rhombohedral Tl$_3$AsS$_3$ [#160], temperature: 600, bands: hse06, carriers: electrons, doping: 19 by AMSET without the carriers' screening of phonons (r2SCAN's bands fitted to HSE06's, with spin-orbit coupling) => AMSET-predicted Seebeck coefficient α at 600 K for 10¹⁹ cm⁻³ electron doping -419 μV K⁻¹, (S²σ)_max (n-type, T = 600 K, AMSET) 11.8 μW/(cm K²), peak n-type thermoelectric power factor S²σ at 600 K along the most favorable axis, from AMSET 22.6 μW/(cm K²), ratio of the maximum n-type power factor along the best axis to the worst-axis power factor at the same carrier concentration (AMSET, 600 K) 3.6, zT_max (n-type, 600 K, assumed κ$_{lat}$) 0.48
orthorhombic NaGaTe3 [Pnma], temperature: 600, bands: hse06, carriers: electrons, doping: 19 by AMSET without the carriers' screening of phonons (r2SCAN's bands fitted to HSE06's, with spin-orbit coupling) => AMSET-predicted Seebeck coefficient α at 600 K for 10¹⁹ cm⁻³ electron doping -358 μV K⁻¹, (S²σ)_max (n-type, T = 600 K, AMSET) 8.4 μW/(cm K²), peak n-type thermoelectric power factor S²σ at 600 K along the most favorable axis, from AMSET 18.1 μW/(cm K²), ratio of the maximum n-type power factor along the best axis to the worst-axis power factor at the same carrier concentration (AMSET, 600 K) 19.9, zT_max (n-type, 600 K, assumed κ$_{lat}$) 0.40
tetragonal BaSe$_3$ [#113], temperature: 600, bands: hse06, carriers: electrons, doping: 19 by AMSET without the carriers' screening of phonons (r2SCAN's bands fitted to HSE06's, with spin-orbit coupling) => AMSET-predicted Seebeck coefficient α at 600 K for 10¹⁹ cm⁻³ electron doping -371 μV K⁻¹, (S²σ)_max (n-type, T = 600 K, AMSET) 5.9 μW/(cm K²), peak n-type thermoelectric power factor S²σ at 600 K along the most favorable axis, from AMSET 8.4 μW/(cm K²), ratio of the maximum n-type power factor along the best axis to the worst-axis power factor at the same carrier concentration (AMSET, 600 K) 1.5, zT_max (n-type, 600 K, assumed κ$_{lat}$) 0.26
tetragonal HgZnSnTe$_4$ [#113], temperature: 600, bands: hse06, carriers: electrons, doping: 19 by AMSET without the carriers' screening of phonons (r2SCAN's bands fitted to HSE06's, with spin-orbit coupling) => AMSET-predicted Seebeck coefficient α at 600 K for 10¹⁹ cm⁻³ electron doping -381 μV K⁻¹, (S²σ)_max (n-type, T = 600 K, AMSET) 16.4 μW/(cm K²), peak n-type thermoelectric power factor S²σ at 600 K along the most favorable axis, from AMSET 23.7 μW/(cm K²), ratio of the maximum n-type power factor along the best axis to the worst-axis power factor at the same carrier concentration (AMSET, 600 K) 9.8, zT_max (n-type, 600 K, assumed κ$_{lat}$) 0.68
triclinic YScTe$_3$Se [#2], temperature: 600, bands: hse06, carriers: electrons, doping: 19 by AMSET without the carriers' screening of phonons (r2SCAN's bands fitted to HSE06's, with spin-orbit coupling) => AMSET-predicted Seebeck coefficient α at 600 K for 10¹⁹ cm⁻³ electron doping -468 μV K⁻¹, (S²σ)_max (n-type, T = 600 K, AMSET) 27.3 μW/(cm K²), peak n-type thermoelectric power factor S²σ at 600 K along the most favorable axis, from AMSET 80.2 μW/(cm K²), ratio of the maximum n-type power factor along the best axis to the worst-axis power factor at the same carrier concentration (AMSET, 600 K) 172.5, zT_max (n-type, 600 K, assumed κ$_{lat}$) 1.05
rhombohedral Cu$_3$Au$_3$Ta$_2$Te$_8$ [#160], temperature: 600, bands: hse06, carriers: electrons, doping: 19 by AMSET without the carriers' screening of phonons (r2SCAN's bands fitted to HSE06's, with spin-orbit coupling) => AMSET-predicted Seebeck coefficient α at 600 K for 10¹⁹ cm⁻³ electron doping -497 μV K⁻¹, peak n-type thermoelectric power factor S²σ at 600 K along the most favorable axis, from AMSET 17.0 μW/(cm K²), ratio of the maximum n-type power factor along the best axis to the worst-axis power factor at the same carrier concentration (AMSET, 600 K) 1.3, zT_max (n-type, 600 K, assumed κ$_{lat}$) 0.73
monoclinic In$_2$Se$_3$ [#9], temperature: 600, bands: hse06, carriers: electrons, doping: 19 by AMSET without the carriers' screening of phonons (r2SCAN's bands fitted to HSE06's, with spin-orbit coupling) => AMSET-predicted Seebeck coefficient α at 600 K for 10¹⁹ cm⁻³ electron doping -422 μV K⁻¹, (S²σ)_max (n-type, T = 600 K, AMSET) 13.5 μW/(cm K²), peak n-type thermoelectric power factor S²σ at 600 K along the most favorable axis, from AMSET 19.3 μW/(cm K²), ratio of the maximum n-type power factor along the best axis to the worst-axis power factor at the same carrier concentration (AMSET, 600 K) 4.4, zT_max (n-type, 600 K, assumed κ$_{lat}$) 0.52
Tl2CdSiTe4 [I-42m], temperature: 600, bands: hse06, carriers: electrons, doping: 19 by AMSET without the carriers' screening of phonons (r2SCAN's bands fitted to HSE06's, with spin-orbit coupling) => AMSET-predicted Seebeck coefficient α at 600 K for 10¹⁹ cm⁻³ electron doping -355 μV K⁻¹, (S²σ)_max (n-type, T = 600 K, AMSET) 6.9 μW/(cm K²), peak n-type thermoelectric power factor S²σ at 600 K along the most favorable axis, from AMSET 9.0 μW/(cm K²), ratio of the maximum n-type power factor along the best axis to the worst-axis power factor at the same carrier concentration (AMSET, 600 K) 1.6, zT_max (n-type, 600 K, assumed κ$_{lat}$) 0.28
Th3P4-type Th$_3$Sb$_4$, temperature: 600, bands: hse06, carriers: electrons, doping: 19 by AMSET without the carriers' screening of phonons (r2SCAN's bands fitted to HSE06's, with spin-orbit coupling) => AMSET-predicted Seebeck coefficient α at 600 K for 10¹⁹ cm⁻³ electron doping -62 μV K⁻¹, (S²σ)_max (n-type, T = 600 K, AMSET) 30.2 μW/(cm K²), peak n-type thermoelectric power factor S²σ at 600 K along the most favorable axis, from AMSET 30.2 μW/(cm K²), ratio of the maximum n-type power factor along the best axis to the worst-axis power factor at the same carrier concentration (AMSET, 600 K) 1.0, zT_max (n-type, 600 K, assumed κ$_{lat}$) 0.45
rhombohedral ZrBr$_2$ [#166], temperature: 600, bands: hse06, carriers: electrons, doping: 19 by AMSET without the carriers' screening of phonons (r2SCAN's bands fitted to HSE06's, with spin-orbit coupling) => AMSET-predicted Seebeck coefficient α at 600 K for 10¹⁹ cm⁻³ electron doping -499 μV K⁻¹, (S²σ)_max (n-type, T = 600 K, AMSET) 57.0 μW/(cm K²), peak n-type thermoelectric power factor S²σ at 600 K along the most favorable axis, from AMSET 59.8 μW/(cm K²), ratio of the maximum n-type power factor along the best axis to the worst-axis power factor at the same carrier concentration (AMSET, 600 K) 1.1, zT_max (n-type, 600 K, assumed κ$_{lat}$) 1.77
hexagonal RbSnSb [#186], temperature: 600, bands: hse06, carriers: electrons, doping: 19 by AMSET without the carriers' screening of phonons (r2SCAN's bands fitted to HSE06's, with spin-orbit coupling) => AMSET-predicted Seebeck coefficient α at 600 K for 10¹⁹ cm⁻³ electron doping -191 μV K⁻¹
orthorhombic LiSrBi [#62], temperature: 600, bands: hse06, carriers: electrons, doping: 19 by AMSET without the carriers' screening of phonons (r2SCAN's bands fitted to HSE06's, with spin-orbit coupling) => AMSET-predicted Seebeck coefficient α at 600 K for 10¹⁹ cm⁻³ electron doping -381 μV K⁻¹, (S²σ)_max (n-type, T = 600 K, AMSET) 15.6 μW/(cm K²), peak n-type thermoelectric power factor S²σ at 600 K along the most favorable axis, from AMSET 21.7 μW/(cm K²), ratio of the maximum n-type power factor along the best axis to the worst-axis power factor at the same carrier concentration (AMSET, 600 K) 2.6, zT_max (n-type, 600 K, assumed κ$_{lat}$) 0.58